According to HSE06, Tl2ThSnS4 (P2/m, monoclinic) has an average of the 6 shortest interatomic distances from the Tl site of 3.277 Å.